Computed values

Crystal; Space group; Theory; Calculated bandgap [eV]
NaCu₂F₆; C2/m; HSE06; 0.90
C₁₅H₁₂Br₂N₂; P1̄; HSE06; 4.00
C₈H₅NO₃; P2₁/c; HSE06; 2.80
K₂TlNiF₆; R3̄; HSE06; 1.91
Ti₆O₁₁; P1̄; HSE06; 0.77
Na₆Fe₂(CO₃)₄(SO₄); Fddd; HSE06; 4.13
Tl₃NpSb₃S₈; R3̄m; HSE06; 0.76
Ta₂VB₆; P6/mmm; r2SCAN; 0.00